Relaxed structures from a DFT study of Au on Ir's site at the 1/2⟨110⟩ 60° dislocation in Ir (Fm-3m)

They can include metastable forms and reference structures, such as a clean host or a free molecule. Learned potentials proposed many of the starting structures, and made any amorphous part.

The defect in the dipole's cell (AuIr629), relaxed in PBEsol with the first 417 atoms held:
630
Lattice="41.2196 0 -0.6772 1.2199 26.5685 0.7014 0 0 8.1259" pbc="T T T"
Ir 34.02 0.874 -0.262
Ir 29.19 1.041 -0.292
Ir 24.336 1.26 -0.314
Ir 38.848 0.854 -0.192
Ir 35.643 3.057 -0.193
Ir 30.854 3.17 -0.224
Ir 26.027 3.374 -0.24
Ir 32.51 5.323 -0.163
Ir 27.737 5.492 -0.171
Ir 22.82 5.698 -0.175
Ir 40.429 3.069 -0.131
Ir 37.247 5.254 -0.142
Ir 24.94 7.872 -0.109
Ir 20.484 8.04 -0.073
Ir 26.536 10.019 -0.053
Ir 16.011 7.983 0.024
Ir 21.998 10.23 -0.01
Ir 23.564 12.403 0.025
Ir 17.475 10.246 0.074
Ir 19.005 12.484 0.07
Ir 15.953 14.682 0.139
Ir 20.551 14.695 0.09
Ir 22.118 16.889 0.12
Ir 12.946 10.178 0.213
Ir 14.444 12.432 0.158
Ir 11.351 14.57 0.23
Ir 23.715 19.074 0.159
Ir 25.382 21.24 0.206
Ir 11.497 7.925 0.259
Ir 9.859 12.287 0.304
Ir 27.056 23.379 0.269
Ir 28.732 25.497 0.338
Ir 23.893 25.694 0.313
Ir 8.376 9.992 0.387
Ir 5.27 12.09 0.448
Ir 6.76 14.384 0.36
Ir 2.274 7.549 0.544
Ir 6.922 7.704 0.468
Ir 3.773 9.811 0.503
Ir 2.463 0.949 0.604
Ir 3.997 3.19 0.607
Ir 0.762 5.301 0.563
Ir 5.506 5.436 0.586
Ir 7.292 1.122 0.678
Ir 8.803 3.365 0.669
Ir 10.305 5.602 0.677
Ir 12.145 1.304 0.775
Ir 17.028 1.386 0.948
Ir 13.699 3.519 0.879
Ir 21.9 1.357 1.022
Ir 18.641 3.585 1.041
Ir 36.431 0.846 1.119
Ir 31.609 0.943 1.074
Ir 26.766 1.15 1.052
Ir 33.252 3.097 1.143
Ir 28.447 3.265 1.122
Ir 23.597 3.489 1.104
Ir 15.245 5.711 1.092
Ir 38.034 3.048 1.187
Ir 34.88 5.274 1.2
Ir 39.614 5.263 1.228
Ir 30.131 5.398 1.186
Ir 25.317 5.599 1.183
Ir 20.22 5.746 1.175
Ir 27.206 7.746 1.238
Ir 18.258 8.008 1.315
Ir 22.705 7.995 1.259
Ir 24.265 10.141 1.319
Ir 2.131 25.277 1.271
Ir 19.733 10.259 1.379
Ir 21.284 12.469 1.398
Ir 22.851 14.649 1.43
Ir 5.482 23.209 1.39
Ir 6.988 25.452 1.382
Ir 13.752 7.978 1.495
Ir 15.216 10.219 1.49
Ir 16.726 12.467 1.462
Ir 13.652 14.636 1.533
Ir 18.251 14.704 1.465
Ir 24.428 16.827 1.468
Ir 15.171 16.891 1.512
Ir 19.802 16.921 1.481
Ir 12.038 19.034 1.535
Ir 16.707 19.131 1.51
Ir 21.382 19.122 1.511
Ir 8.789 21.141 1.481
Ir 13.537 21.285 1.504
Ir 18.272 21.353 1.531
Ir 10.291 23.387 1.456
Ir 15.081 23.522 1.514
Ir 11.82 25.629 1.454
Ir 12.154 12.372 1.579
Ir 9.054 14.484 1.645
Ir 10.546 16.768 1.584
Ir 7.398 18.868 1.626
Ir 23.007 21.306 1.554
Ir 24.653 23.467 1.613
Ir 19.867 23.557 1.579
Ir 16.652 25.742 1.564
Ir 21.483 25.749 1.647
Ir 9.222 7.81 1.74
Ir 10.664 10.097 1.656
Ir 7.565 12.187 1.735
Ir 5.95 16.577 1.71
Ir 26.309 25.604 1.682
Ir 6.079 9.893 1.807
Ir 0.049 0.886 1.904
Ir 1.602 3.119 1.934
Ir 3.131 5.362 1.928
Ir 4.603 7.618 1.871
Ir 4.875 1.031 1.997
Ir 6.399 3.274 1.99
Ir 7.892 5.521 1.958
Ir 9.719 1.218 2.072
Ir 11.224 3.461 2.081
Ir 14.583 1.353 2.225
Ir 19.468 1.397 2.347
Ir 16.165 3.555 2.34
Ir 12.782 5.647 2.277
Ir 34.02 0.874 2.447
Ir 29.19 1.041 2.416
Ir 24.336 1.26 2.395
Ir 21.138 3.581 2.435
Ir 38.848 0.854 2.517
Ir 35.643 3.057 2.515
Ir 30.854 3.17 2.485
Ir 26.027 3.374 2.469
Ir 32.51 5.323 2.546
Ir 27.737 5.492 2.538
Ir 17.706 5.741 2.507
Ir 22.82 5.698 2.534
Ir 40.429 3.069 2.577
Ir 37.247 5.254 2.567
Ir 24.94 7.872 2.6
Ir 20.484 8.04 2.636
Ir 16.011 7.983 2.732
Ir 26.536 10.019 2.656
Ir 21.998 10.23 2.698
Ir 23.564 12.403 2.733
Ir 4.559 25.355 2.693
Ir 17.475 10.246 2.783
Ir 19.005 12.484 2.778
Ir 15.953 14.682 2.848
Ir 20.551 14.695 2.799
Ir 17.486 16.921 2.847
Ir 22.118 16.889 2.828
Ir 6.395 21.055 2.807
Ir 11.166 21.22 2.848
Ir 7.888 23.301 2.78
Ir 12.688 23.464 2.837
Ir 9.407 25.544 2.772
Ir 12.946 10.178 2.922
Ir 14.444 12.432 2.867
Ir 11.351 14.57 2.938
Ir 12.857 16.839 2.896
Ir 9.711 18.96 2.923
Ir 14.371 19.093 2.871
Ir 19.045 19.142 2.863
Ir 23.715 19.074 2.867
Ir 25.382 21.24 2.915
Ir 15.905 21.333 2.87
Ir 20.639 21.343 2.898
Ir 17.475 23.554 2.904
Ir 14.233 25.7 2.857
Ir 11.497 7.925 2.968
Ir 9.859 12.287 3.013
Ir 8.244 16.68 2.993
Ir 27.056 23.379 2.977
Ir 22.258 23.529 2.953
Ir 28.732 25.497 3.046
Ir 23.893 25.694 3.022
Ir 19.07 25.762 2.969
Ir 8.376 9.992 3.096
Ir 6.76 14.384 3.069
Ir 6.922 7.704 3.177
Ir 3.773 9.811 3.212
Ir 5.27 12.09 3.156
Ir 2.463 0.949 3.312
Ir 3.997 3.19 3.316
Ir 0.762 5.301 3.272
Ir 5.506 5.436 3.295
Ir 2.274 7.549 3.253
Ir 7.292 1.122 3.386
Ir 8.803 3.365 3.377
Ir 10.305 5.602 3.386
Ir 12.145 1.304 3.484
Ir 13.699 3.519 3.587
Ir 17.028 1.386 3.657
Ir 21.9 1.357 3.731
Ir 18.641 3.585 3.749
Ir 36.431 0.846 3.828
Ir 31.609 0.943 3.783
Ir 26.766 1.15 3.761
Ir 28.447 3.265 3.831
Ir 23.597 3.489 3.813
Ir 15.245 5.711 3.801
Ir 38.034 3.048 3.895
Ir 33.252 3.097 3.852
Ir 34.88 5.274 3.908
Ir 39.614 5.263 3.937
Ir 30.131 5.398 3.894
Ir 25.317 5.599 3.892
Ir 20.22 5.746 3.883
Ir 27.206 7.746 3.947
Ir 18.258 8.008 4.023
Ir 22.705 7.995 3.968
Ir 24.265 10.141 4.028
Ir 2.131 25.277 3.98
Ir 19.733 10.259 4.088
Ir 21.284 12.469 4.106
Ir 22.851 14.649 4.139
Ir 5.482 23.209 4.098
Ir 6.988 25.452 4.091
Ir 13.752 7.978 4.203
Ir 15.216 10.219 4.199
Ir 16.726 12.467 4.17
Ir 13.652 14.636 4.241
Ir 18.251 14.704 4.174
Ir 24.428 16.827 4.177
Ir 15.171 16.891 4.221
Ir 19.802 16.921 4.19
Ir 12.038 19.034 4.244
Ir 16.707 19.132 4.218
Ir 21.382 19.122 4.219
Ir 8.789 21.141 4.19
Ir 13.537 21.285 4.213
Ir 18.272 21.353 4.239
Ir 10.291 23.387 4.164
Ir 15.081 23.522 4.222
Ir 11.82 25.629 4.163
Ir 12.154 12.372 4.288
Ir 10.546 16.768 4.292
Ir 7.398 18.868 4.335
Ir 23.007 21.306 4.263
Ir 24.653 23.467 4.322
Ir 19.867 23.557 4.287
Ir 16.652 25.742 4.273
Ir 9.222 7.81 4.449
Ir 10.664 10.097 4.365
Ir 7.565 12.187 4.444
Ir 9.054 14.484 4.353
Ir 5.95 16.577 4.419
Ir 26.309 25.604 4.39
Ir 21.483 25.749 4.355
Ir 6.079 9.893 4.516
Ir 0.049 0.886 4.613
Ir 1.602 3.119 4.642
Ir 3.131 5.362 4.637
Ir 4.603 7.618 4.579
Ir 4.875 1.031 4.705
Ir 6.399 3.274 4.699
Ir 7.892 5.521 4.667
Ir 9.719 1.218 4.78
Ir 11.224 3.461 4.79
Ir 14.583 1.353 4.933
Ir 16.165 3.555 5.048
Ir 12.782 5.647 4.985
Ir 29.19 1.041 5.125
Ir 24.336 1.26 5.103
Ir 19.468 1.397 5.056
Ir 21.138 3.581 5.144
Ir 34.02 0.874 5.156
Ir 38.848 0.854 5.226
Ir 35.643 3.057 5.224
Ir 30.854 3.17 5.194
Ir 26.027 3.374 5.178
Ir 27.737 5.492 5.246
Ir 17.706 5.741 5.216
Ir 22.82 5.698 5.243
Ir 40.429 3.069 5.286
Ir 32.51 5.323 5.254
Ir 37.247 5.254 5.275
Ir 24.94 7.872 5.308
Ir 20.484 8.04 5.344
Ir 16.011 7.983 5.441
Ir 26.536 10.019 5.365
Ir 21.998 10.23 5.407
Ir 23.564 12.403 5.442
Ir 4.559 25.355 5.402
Ir 17.475 10.246 5.492
Ir 19.005 12.484 5.487
Ir 20.551 14.695 5.508
Ir 22.118 16.889 5.537
Ir 6.395 21.055 5.516
Ir 7.888 23.301 5.489
Ir 12.688 23.464 5.546
Ir 9.407 25.544 5.481
Ir 12.946 10.178 5.63
Ir 14.444 12.432 5.576
Ir 11.351 14.57 5.647
Ir 15.953 14.682 5.556
Ir 12.857 16.839 5.605
Ir 17.486 16.921 5.556
Ir 9.711 18.96 5.631
Ir 14.371 19.093 5.58
Ir 19.045 19.142 5.572
Ir 23.715 19.074 5.576
Ir 11.166 21.22 5.557
Ir 25.382 21.24 5.623
Ir 15.905 21.333 5.579
Ir 20.639 21.343 5.607
Ir 17.475 23.554 5.613
Ir 14.233 25.7 5.565
Ir 11.497 7.925 5.676
Ir 9.859 12.287 5.722
Ir 8.244 16.68 5.702
Ir 27.056 23.379 5.686
Ir 22.258 23.529 5.662
Ir 23.893 25.694 5.73
Ir 19.07 25.762 5.678
Ir 8.376 9.992 5.804
Ir 6.76 14.384 5.778
Ir 28.732 25.497 5.755
Ir 6.922 7.704 5.885
Ir 3.773 9.811 5.921
Ir 5.27 12.09 5.865
Ir 2.463 0.949 6.021
Ir 3.997 3.19 6.024
Ir 0.762 5.301 5.981
Ir 5.506 5.436 6.003
Ir 2.274 7.549 5.961
Ir 7.292 1.122 6.095
Ir 8.803 3.365 6.086
Ir 10.305 5.602 6.094
Ir 12.145 1.304 6.192
Ir 13.699 3.519 6.296
Ir 17.028 1.386 6.366
Ir 21.9 1.357 6.439
Ir 36.431 0.846 6.537
Ir 31.609 0.943 6.492
Ir 26.766 1.15 6.47
Ir 28.447 3.265 6.539
Ir 23.597 3.489 6.521
Ir 18.641 3.585 6.458
Ir 15.245 5.711 6.509
Ir 38.034 3.048 6.604
Ir 33.252 3.097 6.561
Ir 34.88 5.274 6.617
Ir 39.614 5.263 6.645
Ir 30.131 5.398 6.603
Ir 25.317 5.599 6.6
Ir 20.22 5.746 6.592
Ir 27.206 7.746 6.655
Ir 18.258 8.008 6.732
Ir 22.705 7.995 6.677
Ir 24.265 10.141 6.737
Ir 2.131 25.277 6.689
Ir 19.733 10.259 6.796
Ir 21.284 12.469 6.815
Ir 22.851 14.649 6.848
Ir 5.482 23.209 6.807
Ir 6.988 25.452 6.799
Ir 13.752 7.978 6.912
Ir 15.216 10.219 6.908
Ir 16.726 12.467 6.879
Ir 18.251 14.704 6.882
Ir 24.428 16.827 6.886
Ir 15.171 16.891 6.929
Ir 19.802 16.921 6.899
Ir 16.707 19.132 6.927
Ir 21.382 19.122 6.928
Ir 8.789 21.141 6.899
Ir 13.537 21.285 6.922
Ir 18.272 21.353 6.948
Ir 10.291 23.387 6.873
Ir 15.081 23.522 6.931
Ir 11.82 25.629 6.871
Ir 12.154 12.372 6.997
Ir 13.652 14.636 6.95
Ir 10.546 16.768 7.001
Ir 7.398 18.868 7.043
Ir 12.038 19.034 6.952
Ir 23.007 21.306 6.971
Ir 24.653 23.467 7.03
Ir 19.867 23.557 6.996
Ir 16.652 25.742 6.982
Ir 10.664 10.097 7.074
Ir 9.054 14.484 7.062
Ir 5.95 16.577 7.128
Ir 26.309 25.604 7.099
Ir 21.483 25.749 7.064
Ir 9.222 7.81 7.158
Ir 6.079 9.893 7.224
Ir 7.565 12.187 7.153
Ir 0.049 0.886 7.322
Ir 3.131 5.362 7.346
Ir 4.603 7.618 7.288
Ir 4.875 1.031 7.414
Ir 1.602 3.119 7.351
Ir 6.399 3.274 7.407
Ir 7.892 5.521 7.376
Ir 9.719 1.218 7.489
Ir 11.224 3.461 7.498
Ir 14.583 1.353 7.642
Ir 12.782 5.647 7.694
Ir 19.468 1.397 7.765
Ir 16.165 3.555 7.757
Ir 21.138 3.581 7.852
Ir 17.706 5.741 7.925
Ir 4.559 25.355 8.11
Ir 6.395 21.055 8.225
Ir 7.888 23.301 8.198
Ir 9.407 25.544 8.19
Ir 12.857 16.839 8.313
Ir 17.486 16.921 8.265
Ir 9.711 18.96 8.34
Ir 14.371 19.093 8.289
Ir 19.045 19.142 8.28
Ir 11.166 21.22 8.266
Ir 15.905 21.333 8.287
Ir 20.639 21.343 8.316
Ir 12.688 23.464 8.254
Ir 17.475 23.554 8.321
Ir 14.233 25.7 8.274
Ir 8.244 16.68 8.411
Ir 22.258 23.529 8.371
Ir 19.07 25.762 8.387
Ir 34.147 7.498 -0.119
Ir 38.822 7.467 -0.116
Ir 29.5 7.638 -0.12
Ir 35.734 9.689 -0.087
Ir 40.367 9.701 -0.112
Ir 31.115 9.812 -0.073
Ir 37.292 11.895 -0.067
Ir 38.816 14.139 -0.056
Ir 40.339 16.379 -0.077
Ir 41.804 18.628 -0.056
Ir 32.691 11.979 -0.034
Ir 28.118 12.182 -0.007
Ir 34.251 14.113 -0.005
Ir 29.708 14.349 0.035
Au 35.816 16.346 0.026
Ir 25.145 14.57 0.064
Ir 31.286 16.507 0.083
Ir 26.727 16.74 0.108
Ir 32.865 18.639 0.141
Ir 37.297 18.656 0.106
Ir 28.339 18.902 0.159
Ir 35.24 20.887 0.221
Ir 30.177 21.049 0.212
Ir 40.242 20.885 0.271
Ir 36.84 23.027 0.343
Ir 31.897 23.159 0.288
Ir 3.664 16.477 0.445
Ir 38.467 25.217 0.428
Ir 33.593 25.284 0.365
Ir 2.172 14.21 0.514
Ir 41.782 23.076 0.465
Ir 0.672 11.951 0.551
Ir 36.484 7.467 1.238
Ir 41.16 7.495 1.234
Ir 31.817 7.557 1.234
Ir 33.419 9.731 1.275
Ir 38.053 9.676 1.258
Ir 28.818 9.903 1.288
Ir 34.99 11.912 1.308
Ir 39.592 11.912 1.261
Ir 30.4 12.072 1.333
Ir 36.55 14.086 1.342
Ir 41.104 14.158 1.25
Ir 38.102 16.363 1.346
Ir 3.971 20.985 1.343
Ir 25.841 12.299 1.362
Ir 31.986 14.238 1.373
Ir 27.43 14.466 1.405
Ir 33.531 16.414 1.442
Ir 39.55 18.621 1.397
Ir 29.01 16.631 1.453
Ir 35.074 18.629 1.515
Ir 30.616 18.786 1.508
Ir 26.035 19.001 1.514
Ir 32.641 20.939 1.569
Ir 37.778 20.873 1.6
Ir 27.769 21.152 1.565
Ir 29.471 23.273 1.632
Ir 39.323 23.046 1.743
Ir 34.337 23.059 1.66
Ir 36.028 25.221 1.746
Ir 31.158 25.387 1.704
Ir 4.466 14.286 1.793
Ir 40.911 25.244 1.846
Ir 1.462 9.746 1.894
Ir 2.972 12.011 1.859
Ir 1.388 16.41 1.885
Ir 2.839 18.653 1.851
Ir 1.477 20.936 2.421
Ir 34.147 7.499 2.589
Ir 38.823 7.465 2.593
Ir 29.501 7.64 2.589
Ir 35.734 9.687 2.622
Ir 40.367 9.7 2.596
Ir 31.113 9.808 2.636
Ir 37.293 11.896 2.639
Ir 38.825 14.134 2.649
Ir 40.342 16.377 2.626
Ir 32.691 11.981 2.676
Ir 28.117 12.182 2.701
Ir 34.267 14.158 2.702
Ir 29.707 14.348 2.744
Ir 41.805 18.629 2.653
Ir 3.046 23.115 2.666
Ir 25.145 14.57 2.772
Ir 35.816 16.364 2.771
Ir 31.283 16.507 2.79
Ir 26.724 16.741 2.816
Ir 37.312 18.578 2.794
Ir 32.849 18.649 2.86
Ir 28.338 18.902 2.867
Ir 35.222 20.894 2.935
Ir 30.178 21.048 2.921
Ir 40.241 20.883 2.982
Ir 31.897 23.161 2.996
Ir 5.106 18.754 3.079
Ir 36.836 23.022 3.052
Ir 38.464 25.216 3.137
Ir 33.593 25.286 3.072
Ir 2.173 14.211 3.222
Ir 3.666 16.476 3.152
Ir 41.781 23.074 3.174
Ir 0.671 11.951 3.259
Ir 36.486 7.467 3.946
Ir 41.159 7.496 3.943
Ir 31.818 7.557 3.943
Ir 33.42 9.735 3.983
Ir 38.049 9.688 3.966
Ir 28.817 9.904 3.997
Ir 34.991 11.92 4.013
Ir 39.593 11.913 3.969
Ir 30.4 12.073 4.042
Ir 36.547 14.121 4.034
Ir 41.108 14.157 3.959
Ir 38.09 16.354 4.039
Ir 25.841 12.299 4.071
Ir 31.985 14.234 4.081
Ir 27.43 14.467 4.114
Ir 33.549 16.406 4.127
Ir 39.548 18.623 4.109
Ir 3.973 20.984 4.053
Ir 29.017 16.63 4.16
Ir 35.084 18.594 4.194
Ir 30.609 18.785 4.22
Ir 26.036 19 4.223
Ir 32.647 20.944 4.278
Ir 37.77 20.86 4.298
Ir 27.771 21.152 4.274
Ir 29.471 23.274 4.34
Ir 34.342 23.06 4.368
Ir 31.159 25.386 4.412
Ir 4.465 14.287 4.502
Ir 39.319 23.042 4.451
Ir 36.028 25.223 4.455
Ir 1.462 9.747 4.603
Ir 2.972 12.011 4.568
Ir 1.379 16.411 4.595
Ir 2.839 18.651 4.559
Ir 40.908 25.242 4.554
Ir 1.479 20.935 5.13
Ir 34.148 7.499 5.298
Ir 38.823 7.465 5.301
Ir 29.501 7.64 5.297
Ir 35.734 9.687 5.33
Ir 40.367 9.7 5.305
Ir 31.112 9.808 5.343
Ir 37.294 11.892 5.348
Ir 40.344 16.375 5.341
Ir 32.691 11.979 5.382
Ir 28.117 12.182 5.41
Ir 38.829 14.127 5.355
Ir 34.266 14.157 5.422
Ir 35.828 16.347 5.406
Ir 41.804 18.627 5.363
Ir 3.047 23.114 5.375
Ir 29.706 14.348 5.453
Ir 25.145 14.57 5.481
Ir 31.284 16.508 5.504
Ir 26.725 16.74 5.526
Ir 37.308 18.577 5.522
Ir 32.855 18.649 5.561
Ir 28.337 18.902 5.577
Ir 35.214 20.891 5.646
Ir 30.178 21.048 5.629
Ir 40.242 20.882 5.691
Ir 31.897 23.16 5.705
Ir 5.105 18.754 5.788
Ir 36.831 23.019 5.757
Ir 38.462 25.216 5.845
Ir 33.593 25.285 5.784
Ir 2.173 14.211 5.931
Ir 3.666 16.476 5.862
Ir 41.782 23.074 5.882
Ir 0.671 11.952 5.968
Ir 36.484 7.467 6.654
Ir 41.159 7.496 6.651
Ir 31.816 7.556 6.651
Ir 33.418 9.731 6.691
Ir 38.052 9.677 6.675
Ir 28.818 9.903 6.706
Ir 34.99 11.913 6.72
Ir 39.592 11.911 6.68
Ir 30.399 12.072 6.75
Ir 36.556 14.075 6.716
Ir 41.104 14.158 6.67
Ir 38.106 16.347 6.725
Ir 25.841 12.299 6.78
Ir 31.984 14.237 6.79
Ir 27.43 14.466 6.822
Ir 33.532 16.403 6.813
Ir 39.544 18.616 6.819
Ir 3.973 20.985 6.761
Ir 29.01 16.631 6.869
Ir 35.088 18.618 6.887
Ir 30.616 18.786 6.928
Ir 26.035 19.001 6.932
Ir 32.637 20.939 6.987
Ir 37.785 20.879 6.996
Ir 27.769 21.152 6.983
Ir 29.471 23.274 7.049
Ir 34.336 23.058 7.08
Ir 31.158 25.387 7.121
Ir 4.466 14.287 7.211
Ir 39.326 23.048 7.16
Ir 36.027 25.22 7.163
Ir 1.462 9.747 7.311
Ir 2.972 12.011 7.276
Ir 1.388 16.41 7.302
Ir 2.84 18.652 7.267
Ir 40.911 25.244 7.262
Ir 1.48 20.936 7.839
Ir 3.047 23.115 8.083
Ir 5.106 18.755 8.497
